Simulation summary

r2SCAN + spin-orbit coupling run on MnZnLa2O6 (C2/m) finished: m_orb(Mn) for M ∥ [−0.61 1 −0.58] = -0.014 μ_B, m_orb(Mn) for M ∥ [0.82 1 0.66] = -0.014 μ_B
HSE06 + spin-orbit coupling run on AgYO2 (P63/mmc), electrons finished: absolute Seebeck coefficient S(T = 300 K) at doping level N = 1e+21 cm⁻³ = -28 μV/K
r2SCAN + spin-orbit coupling run on Pt2Rh9Cr (P4/mmm) finished: Cr orbital moment for magnetization along the c axis = 0.021 μ_B, Pt orbital moment for magnetization along the c axis = 0.008 μ_B, mL(Cr) with spins along the a direction = 0.017 μ_B, mL(Pt) with spins along the a direction = 0.000 μ_B
r2SCAN with HSE06 band edges run on rutile TiO2 (P42/mnm), interstitial Zn, in the growth that favours it most (remark: further charges may be stable) finished: defect formation energy of the +2 charge state for EF at the valence band edge = -4.20 eV, defect formation energy of the +1 charge state for EF at the valence band edge = -0.95 eV
r2SCAN+rVV10 run on BaPdSb (P63/mmc) finished: fraction of daylight transmitted by a 10-nm-thick film = 45 %
r2SCAN with HSE06 band edges run on orthorhombic perovskite barium titanium oxide, Nb dopant on a Ti site, defect formation energy minimized over growth conditions (remark: further charges may be stable; By its imaginary polar vibration the perfect crystal would distort at 0 K, and these numbers are for the undistorted form) finished: defect formation energy of the +1 charge state for EF at the valence band edge = -3.20 eV
r2SCAN+rVV10 with HSE06 band edges run on F-43m BeTe(100) on I-42d ZnSnAs2(100), fit 3 (remark: not checked against measurements) finished: valence-band offset (BeTe minus ZnSnAs2) = -0.24 eV, conduction-band offset (BeTe minus ZnSnAs2) = 1.50 eV
r2SCAN+rVV10 run on HfHg3Se2Cl6 (P21/c) finished: Vzz(Hf) = 2.49 ×10²¹ V/m², Hf quadrupolar coupling magnitude = 203 MHz, Hf NQR frequency ν_NQR (highest line) = 41.6 MHz
r2SCAN run on Ti2IrPdCu2Ga2 (P-4m2) finished: Ir quadrupolar coupling magnitude = 21.7 MHz, Ir NQR frequency ν_NQR (highest line) = 10.9 MHz
r2SCAN run on IrLa2Ca (R-3m), 193Ir Mössbauer spectrum finished: Ir quadrupole splitting = -0.50 mm/s, Vzz(Ir) = -3.23 ×10²¹ V/m², asymmetry parameter of the electric field gradient at Ir = 0.00
GW (G0W0@r2SCAN) run on ZnCdO2 (Pna21) finished: calculated E_gap = 1.77 eV
r2SCAN + spin-orbit coupling run on epsilon-indium(II) selenide (P-6m2), holes (remark: The undoped crystal's own electrons and holes change the coefficient by 10 μV/K or more up to 10¹⁸ per cm³ at 900 K, and the second set's often at heavier doping and lower temperature too. Those values hang on the gap, and on giving electrons and holes the same relaxation time. r2SCAN usually makes a gap too narrow. HSE06 gives these bands a gap of 1.13 eV) finished: maximum PF/τ at 900 K = 22 ×10¹⁰ W/(m K² s)
r2SCAN run on GaCoRh2 (Fm-3m) finished: magnetic moment = 0.78 μB/atom
r2SCAN+rVV10 run on SiC(111)B [F-43m]/β-Zr2N2S(0001) interface finished: work per unit area to separate the interface into two free surfaces = 1.45 J m⁻², minimum distance across the interface d_min = 1.74 angstrom, interfacial dipole shift = 0.70 eV
HSE06 + spin-orbit coupling run on SnCuLa (P63/mmc) finished: undoped Seebeck coefficient α at 300 K (scattering rate ∝ DOS) = 4 μV/K
r2SCAN + spin-orbit coupling run on LaMnRuAs2 (I-4m2) finished: magnetocrystalline anisotropy K = 0.56 MJ/m³, MCA energy = 0.34 meV per magnetic atom